Computed values

When CaInNH2 [P-6m2] is calculated with vdW-DF-cx, the calculated band gap is 0.50 eV. When GaAl2B2N5 [Cm] (+1% strain applied along the [001] axis) is calculated with LDA, the calculated band gap is 2.89 eV. We ran GGA-PBE on ScTlSe2 [R-3m] (-1.2% strain applied along the [0001] axis) and found that its calculated band gap is 0.32 eV. When MgLa2BiO6 [R-3] is calculated with r²SCAN, the calculated band gap is 0.00 eV. When BaCd2S3 [Cmmm] (under 1 GPa) is calculated with r²SCAN (remark: doubtful: so small a gap may close between the k-points), the calculated band gap is 0.03 eV. When MnIr3 [P63/mmc] is calculated with r²SCAN (remark: not the ground state), the calculated band gap is 0.00 eV. When Ti4HfCN4 [R3m] (-0.75% (0001) biaxial strain) is calculated with AM05, the calculated band gap is 0.00 eV. When GeSi2O6 [C222] (+1% biaxial strain in the (001) plane) is calculated with LDA, the calculated band gap is 4.58 eV.